DFT results

compound; space group; system; functional; remark; E_f [eV]
tetragonal strontium platinum gold nitride (Sr2PtAuN); P4/mmm; neutral Au interstitial, 30-atom supercell, referenced to the pure elements; DFT (PBEsol); -; 1.27
monoclinic Au-In compound Au3In4; C2/m; neutral Au monovacancy (next to 1 Au and 7 In), gold-rich, 28 atoms/cell; r2SCAN meta-GGA; -; 1.20
monoclinic lead zinc sulfide (Pb3Zn2S5); C2/m; neutral Pb on the Zn site, 30-atom supercell, referenced to the pure elements; HSE06 hybrid DFT; doubtful: it includes the strain energy of another functional's geometry; 0.27
tetragonal Ti-Cu-Al compound TiCuAl; I4mm; neutral Ti monovacancy, 27-atom supercell, referenced to the pure elements; SG4; -; 2.54
monoclinic sodium scandium chromium selenide (Na2ScCrSe4); P2/m; neutral Na monovacancy (site 1 of 2), 32-atom supercell, referenced to the pure elements; r2SCAN meta-GGA; -; 2.67
orthorhombic mercury zinc telluride (HgZnTe2); Pna2_1; neutral Te monovacancy (site 1 of 2), 32-atom supercell, referenced to the pure elements; PET-MAD-S 1.6 (machine-learned potential); -; 2.05
cubic Sr-Rh compound Sr8Rh5; Pm-3m; neutral Rh monovacancy (site 3 of 3), strontium-rich, 26 atoms/cell; r2SCAN meta-GGA; -; 0.10
Ga5BAs6; Cm; neutral Ga vacancy (site 4 of 5), 72-atom cell, from the pure elements; HSE06 hybrid DFT; doubtful: it includes the strain energy of another functional's geometry; 3.66
hexagonal tungsten chromium nitride (W3Cr2N5); P-6m2; neutral N monovacancy (next to 6 W), 40-atom supercell, referenced to the pure elements; DFT (PBEsol); -; 0.35
monoclinic indium gallium aluminum antimonide (InGa5AlSb7); Cm; neutral Ga monovacancy (site 3 of 5), 42-atom supercell, referenced to the pure elements; MACE-MPA-0 (machine-learned potential); -; 1.52
cubic Ir-Zn compound Ir7Zn; Fm-3m; neutral Zn on the Ir site (next to 12 Ir), iridium-rich, 32 atoms/cell; r2SCAN meta-GGA; doubtful; 0.83
CaZnGe; P63/mmc; neutral Ge vacancy, 24-atom cell, from the pure elements; DFT (PBEsol); -; 2.25
hexagonal Ta-Ni compound TaNi3; P6_3/mmc; neutral Ni monovacancy, nickel-rich, 24 atoms/cell; HSE06 hybrid DFT; doubtful: it includes the strain energy of another functional's geometry; 2.00
cubic Y-Sc-Rh-Ni compound YScRhNi; F-43m; neutral Rh on the Y site, 32-atom supercell, referenced to the pure elements; r2SCAN meta-GGA; -; 1.34
trigonal Ti2Mo2S5Se3; P3m1; neutral S monovacancy (site 4 of 5), 36-atom supercell, referenced to the pure elements; r2SCAN+D3(BJ); -; 3.63
Ti2Al; P-62m; neutral Al vacancy, 36-atom cell, Al-rich; DFT (PBEsol); -; 3.38
cubic Ti-Fe-Ni-Al compound TiFeNiAl; F-43m; neutral Ti monovacancy, 32-atom supercell, referenced to the pure elements; r2SCAN meta-GGA; -; 2.95
tetragonal strontium magnesium iridium antimonide (Sr2MgIr4Sb3); P-4m2; neutral Mg interstitial, 30-atom supercell, referenced to the pure elements; DFT-LDA; doubtful: it includes the strain energy of another functional's geometry; 1.77
orthorhombic rubidium palladium fluoride (RbPd2F5); Imma; neutral F monovacancy (site 2 of 2), 32-atom supercell, referenced to the pure elements; r2SCAN meta-GGA; -; 2.53
tetragonal Sr-Mg-Sn compound SrMg2Sn2; P4/nmm; neutral Sr interstitial, 30-atom supercell, referenced to the pure elements; r2SCAN meta-GGA; -; 1.92
orthorhombic cadmium mercury zinc telluride (CdHgZn2Te4); Amm2; neutral Cd monovacancy, 32-atom supercell, referenced to the pure elements; r2SCAN meta-GGA; -; 2.60
tetragonal Y-Ti-Al compound YTi2Al4; I4/mmm; neutral Ti monovacancy, 28-atom supercell, referenced to the pure elements; DFT (PBEsol); -; 2.54
tetragonal Mg-Pt-Al compound MgPt6Al; P4/mmm; neutral Pt monovacancy (next to 4 Al and 8 Pt), 32-atom supercell, referenced to the pure elements; MACE-MPA-0 (machine-learned potential); -; 1.25
rhombohedral yttrium scandium gallium nitride (YSc2GaN4); R3m; neutral Y on the Sc site (site 3 of 4), 48-atom supercell, referenced to the pure elements; DFT (PBEsol); -; 0.54
tetragonal niobium vanadium boride (NbVB); I4/mmm; neutral Nb monovacancy, 30-atom supercell, referenced to the pure elements; DFT (PBEsol); -; 6.00
V2ZnN; R-3m; neutral N vacancy, 28-atom cell, from the pure elements; r2SCAN meta-GGA; -; 2.98
monoclinic tantalum tungsten carbide (Ta5WC6); C2/m; neutral Ta monovacancy (site 2 of 3), 36-atom supercell, referenced to the pure elements; r2SCAN meta-GGA; doubtful; 2.92
trigonal titanium vanadium molybdenum nitride (TiV2MoN4); P3m1; neutral Ti monovacancy, 32-atom supercell, referenced to the pure elements; PET-OMat-S (machine-learned potential); -; 2.46
Hf4ZrSe8Te2; -; neutral Zr on the Hf site (site 2 of 4) in a sheet, 30-atom supercell, referenced to the pure elements; r2SCAN meta-GGA; doubtful: it includes the strain energy of another functional's geometry; -0.04
tetragonal silver nickel telluride (AgNi5Te8); I-4m2; neutral Ni monovacancy (6-fold site), 28-atom supercell, referenced to the pure elements; HSE06 hybrid DFT; doubtful: it includes the strain energy of another functional's geometry; 1.69
Hf5ZrC6; P-3m1; neutral H interstitial, 36-atom cell, from the pure elements; r2SCAN meta-GGA; -; 0.70
orthorhombic K4H3Cl; Cmmm; neutral K monovacancy (next to 1 Cl and 5 H), 48-atom supercell, referenced to the pure elements; r2SCAN meta-GGA; -; 3.46